Crystal	Symmetry	Theory	ΔEf [eV/atom]
MgIn2Te4	P-42m	MS2	-0.49
spinel Mg2GeO4	-	PBEsol	-2.40